crystal & symmetry & system & method & remark & result \\
\hline
α-AlF$_{3}$(11$\bar{2}$0) & - & ligand transfer F* + SiHCl(CH3)2 → Cl* + SiHF(CH3)2, which hands Cl to a top Al atom (originally bonded to 5 F), 1.39 nm² cell & r²SCAN+rVV10 & not checked against measurements & E$_{ads}$ of the reactant prior to reaction (more negative = stronger binding) -1.05 eV; energy change from the separated reactants to the products as adsorbed, desorption not included -0.73 eV \\
Ni at the coherent interface of Rh(111) with Ru(0001) & - & one solute atom per 0.75 nm², matched at 1:1 surface cells, rotated by 0°, Ru strained by -0.6% and -0.6% & r²SCAN & not checked against measurements; an idealized interface, with no sites tried inside the Ru; the host has moments that may be an artifact; the conductor would break within itself first & free-surface segregation energy of a solute from a substitutional site in bulk Rh to the Rh fracture surface (negative if bound) -0.22 eV \\
yttrium-doped HfO$_{2}$ in the polar Pca2_1 phase, Y on 6.25% of cation sites with compensating V_O on 1.56% of O sites & - & (001) film at -1% biaxial strain, one quasi-random Hf30Y2O63 cell, uniform polarization reversal with oxygen crossing the cation planes, through Pbcm & r²SCAN+rVV10 & - & saddle-point volume per cation site 32.56 Å³; calculated band gap (at the transition state) 3.80 eV \\
a-InGaZnO (In:Ga:Zn = 2:3:1) & - & O atom (neighbours Ga at 1.96 Å (which has 5 O), Zn at 2.06 Å (5 O), In at 2.11 Å (5 O), In at 2.32 Å (5 O); 2.42 Å from the defect) at an O vacancy (charge +2; the missing O was bonded to 2 In, 1 Ga and 1 Zn; nearest metals In at 2.1 Å, Ga at 2.2 Å, In at 2.3 Å, Zn at 2.6 Å and In at 3.2 Å) & HSE06 ΔSCF on r²SCAN geometries & not checked against measurements; a learned potential made the glass; without the cell's charged background, about 0.2 eV higher per unit of positive charge & E$_{B}$(O 1s) − ⟨E$_{B}$(O 1s, defect-free film)⟩ 0.59 eV \\
interstitially incorporated O$_{2}$ molecule in underdense amorphous InGaZnO$_{4}$ (density 5.53 g cm⁻³) & - & - & r²SCAN & a learned potential made the glass; not checked against measurements; it may sooner change its charge at most sites; a lower hop is often missed; one hop doesn't show how mobile it is & σ(min. single-hop E$_{a}$) over void-adjacent sites (O$_{2}$ migration, q = 0) 0.81 eV \\
In_i point defect near the interface of a-Al$_{2}$O$_{3}$ on a-InGa$_{3}$Zn$_{2}$O$_{8}$ & - & 2.8 Å into the amorphous InGa3Zn2O8 from interface 1, bonded to 6 O at charge +3, bonded to 1 Ga + 3 O at charge +1 & HISS & one site in one model; includes a wider rearrangement of the stack; not converged with the cell's size; the same calculation in HSE06 missed its lab check & U_eff = E(q+1) + E(q−1) − 2E(q) at q = +2 -0.58 eV \\
BN & F$\bar{4}$3m, #216 & Ar interstitial & r²SCAN with HSE06 band edges & the carriers may be the host's own; a lower state may be missing; an unsure finite-size correction; the host's gap may be too narrow & transition level ε(2+/+) measured from the VBM 2.53 eV; transition level ε(2+/+) measured down from the CBM 3.26 eV \\
amorphous In-Ga-Zn oxide (In:Ga:Zn = 2:1:3) & - & nearest metal to an H on metal at an O vacancy holding one H (charge -1; with two electrons trapped on metals) & HSE06 ΔSCF on r²SCAN geometries & not checked against measurements; a learned potential made the glass; without the cell's charged background, about 0.2 eV higher per unit of positive charge; most sites may ionize in a larger cell; some sites aren't minima in HSE06; some sites include a lasting rearrangement of the glass; most sites are probably less stable than at charge +1 & average Ga 2p binding energy shift for 4 sites occupied by Ga, with respect to the Ga average in the defect-free film -0.06 eV; min. ΔBE(Ga 2p) (4 Ga sites, vs. mean Ga BE of the defect-free film) -0.26 eV; Ga 2p core-level shift (CLS) from the mean Ga 2p BE of the defect-free film, maximum across the 4 sites that are Ga 0.14 eV; average In 3d binding energy shift for 8 sites occupied by In, with respect to the In average in the defect-free film -0.17 eV; min. ΔBE(In 3d) (8 In sites, vs. mean In BE of the defect-free film) -0.96 eV; In 3d core-level shift (CLS) from the mean In 3d BE of the defect-free film, maximum across the 8 sites that are In 0.40 eV \\
all-amorphous HfO$_{2}$-on-InGaZnO$_{4}$ stack & - & In atom (bonded to 5 O at 2.06 to 2.44 Å and 1 F at 2.11 Å; bonded to the added F; 1.6 Å into the amorphous InGaZnO4 from the interface) at an O vacancy with added F (charge +1; 0.9 Å into the amorphous InGaZnO4 from the interface) in a stack & HSE06 ΔSCF & atoms' shifts narrowly missed their lab check; one small model of the interface; includes a wider rearrangement of the stack & In 3d BE shift (reference: mean peak position inside the amorphous InGaZnO$_{4}$, defect absent) -0.02 eV \\
Si in the Σ = 5 (210) symmetric tilt boundary of fcc Al, tilt axis [001] & - & 1.12 solute atoms per nm² & r²SCAN & this method missed its lab check & segregation energy at the most stable site, relative to the most stable site in bulk Al (negative = bound) -0.34 eV \\
OH-terminated SiO$_{2}$(101) (α-cristobalite, single silanols, 4.9 OH nm⁻²) & - & etch step (*O)SiCl3 + Cl2(g) → *OCl + SiCl4(g) (Cl2 breaking the last Si-O back bond; once the site has reacted with 2 HCl), 1.63 nm² cell & rev-vdW-DF2//r²SCAN+rVV10 & not checked against measurements & E$_{ads}$ = E(surface + reactant) − E(surface) − E(reactant) -0.28 eV; E$_{rxn}$ (non-interacting products minus non-interacting reactants) 1.36 eV; energy of reaction from infinitely separated reactants to surface-bound products prior to desorption 1.02 eV; energy required to desorb the volatile reaction product 0.34 eV \\
pristine Pt(111) & - & Cl atom (bonded to 3 Pt of the surface) of the adsorbed product of the step SiCl4 → SiCl3* + Cl*, coverage 0.94 per nm² & PBEsol ΔSCF on r²SCAN+rVV10 geometries & its lab check passed, but had no case like this; the program warned about the relaxation's electronic state; the product may have lower forms & Cl 2p3/2 core-level binding energy (CLBE, Fermi-level reference, aligned to one measured peak) 198.57 eV \\
monoclinic HfO$_{2}$ & P2$_{1}$/c, #14 & Mg substituting for Hf complexed with N substituting for O, charge 0, spin 1/2, on the O site with 3 Hf at a mean 2.08 Å, about C1 symmetry, nucleus: O with 3 Hf at 2.03 to 2.12 Å, 2.63 Å from the atom with the most spin & PBEsol on HSE06 geometries & - & ¹⁷O isotropic hyperfine coupling constant -12.6 MHz; ¹⁷O dipolar hyperfine coupling T (A∥ = a$_{iso}$ + 2T) -7.88 MHz; ¹⁷O quadrupole coupling constant -0.53 MHz; net unpaired spin inside the atomic Voronoi polyhedron 0.050 electrons \\
a 6-atom Sn cluster on 4H-SiC(0001), with one H on each top Si atom & - & lowest form found, unreacted with the surface & HSE06+D3(BJ)//r²SCAN+rVV10 & the same calculation in r2SCAN+rVV10 missed its lab check & −E$_{form}$ per atom of the adsorbed cluster, relative to isolated adatoms (positive = stable) 2.12 eV; mean adsorption energy per atom relative to free atoms (positive = exothermic) 2.78 eV; E$_{frag}$ (4 + 2 atoms, fragments adsorbed) 3.58 eV \\
gas-phase dissociative ionization e⁻ + Se(NMe2) → Se + NMe2⁺ (rearranged) + 2 e⁻ & - & - & ωB97M-V//ωB97X-D3(BJ) & not checked against measurements & thermochemical onset at 0 K 8.21 eV \\
OH⁻ attack on Si(SiH$_{3}$)$_{3}$-H (a cluster representing silicon) with Si–H cleavage in water & - & 4 further explicit waters, etchant at 1 mol/L, associative path & ωB97M-V/SMD//B3LYP-D4 & this method missed its lab check & G(reactant complex) − G(separated reactants) at 25 °C 27.3 kJ mol⁻¹; G(TS1) − G(separated reactants) for Si–O formation at 25 °C 49.9 kJ mol⁻¹; Gibbs free energy of the intermediate (adduct) relative to the separated reactants at 25 °C 37.9 kJ mol⁻¹; Gibbs free energy of TS2 (Si–H bond cleavage with H transfer) relative to the separated reactants at 25 °C 76.1 kJ mol⁻¹; relative free energy of the product complex (PC) at 25 °C, with the sum of the isolated reactants set to zero -50.1 kJ mol⁻¹ \\
fluorinated ($\bar{1}$11)-oriented slab of monoclinic ZrO$_{2}$ with 18.0 × 10¹⁴ fluorine atoms per cm² & - & ligand transfer F* + TiCl4 → Cl* + TiFCl3, which hands Cl to a top Zr atom (originally bonded to 5 F and 3 O; already with 1 Cl in place of as many F), 1.33 nm² cell & RPBE//r²SCAN+rVV10 & r2SCAN+rVV10 missed its lab check on barriers; a more strongly bound state lies off this path; the ligand ends on another atom; the saddle may be that of another motion; the starting surface has a lower form; the surface is metastable, as it has a lower form & overall barrier including desorption (largest rise from any state to a later one) 1.66 eV \\
ordered Hf$_{0.5}$Zr$_{0.5}$O$_{2}$ & P2$_{1}$, #4 & Au interstitial, an ordered alloy & r²SCAN & this charge state isn't settled & Bader charge on Au for defect charge state q = -3 -1.03 e \\
reaction Hf(CH3O)(MeCp)2(NH2)* + H* → Hf(MeCp)2(NH2)* + CH3OH* on Hf/N-terminated HfN(100) & - & - & RPBE//rev-vdW-DF2 & this method puts whole depositions too far uphill & surface reaction energy ΔE, each adsorbate in its own cell 1.69 eV \\
a-InGaZnO (In:Ga:Zn = 4:1:1) & - & O atom (neighbours Zn at 1.90 Å (which has 3 O), In at 2.11 Å (5 O), In at 2.14 Å (6 O), In at 2.46 Å (6 O); 2.28 Å from the defect) at an O vacancy (charge +2; the missing O was bonded to 2 In and 1 Zn; nearest metals In at 2.3 Å, Zn at 2.4 Å, In at 2.6 Å, Zn at 2.9 Å and In at 3.1 Å) & r²SCAN with half a core hole & such values missed their lab check; a learned potential made the glass & O K-edge onset energy relative to that of the same atom in the defect-free cell 0.10 eV; O K-edge XANES centroid shift (same atom, with defect minus without) -0.29 eV \\
*HCHO → *CH$_{2}$ + *O on Mo(110) predosed with fluorine to 10.7 atoms nm⁻² & - & 1.12 nm² cell & harmonic transition-state theory on RPBE//rev-vdW-DF2 & the layer rearranges into a higher form than its reference, and a lower one may exist; the layer has a lower arrangement that the search missed & log10 k$_{f}$(200 °C) in s⁻¹ 8.0; log10 k$_{f}$(300 °C) in s⁻¹ 8.9; log10 k$_{f}$(400 °C) in s⁻¹ 9.6; common logarithm of the rate constant of the back reaction in s⁻¹ per site, at 300 °C and unit coverages -3.1 \\
indium phosphide (InP) & F$\bar{4}$3m, #216 & In vacancy at the P core of the 60° perfect dislocation, Burgers vector 1/2⟨110⟩, line along ⟨110⟩, glide plane (111), core structure: glide set, with a 5/7 ring and a single period, one defect per 16.7 Å of line & r²SCAN & this method missed its lab check in Si; the core shifts or is rebuilt, so it depends on the defects' spacing; includes the potential of a charged line, which depends on the cell; a neighbour fills the vacancy at the core or in the bulk & defect–dislocation binding energy at E$_{F}$ = E$_{V}$ + 0.53 eV, positive for attraction 1.87 eV; defect–dislocation binding energy at E$_{F}$ = E$_{V}$ + 0.89 eV, positive for attraction 1.84 eV \\
cyclo[C(CH$_{2}$CH$_{3}$)(SiI$_{3}$)CHCHCHCH]* on Co/Si-terminated CoSi$_{2}$(110) & - & - & optB88-vdW//rev-vdW-DF2 & the same calculation in rev-vdW-DF2 missed its lab check & E$_{ads}$ (negative if bound) -1.34 eV; E$_{f}$ (vs. CH$_{4}$(g), SiH$_{4}$(g), HI(g), H$_{2}$(g)) 3.56 eV \\
Al–O bond cleavage in Al(OH)$_{2}$(H$_{2}$O)-OAl(OH)$_{2}$(H$_{2}$O) (Al$_{2}$O$_{3}$ cluster model) by acetic acid in aqueous solution & - & 3 further explicit waters, etchant at 1 mol/L, a path on which the metal first binds the new group & PBE0-D3(BJ)/SMD//B3LYP-D4 & this method missed its lab check; the change with temperature is unreliable; the metal has fewer neighbors than in many solids, so may react far more easily than its film; the metal may hold too few waters; ωB97M-V's barriers on metals are below measured ones; forms with a further bridge, which can be much lower, were left out & log10(k$_{Eyring}$/s⁻¹) per bond at 80 °C with 1 mol/L etchant 5.0 \\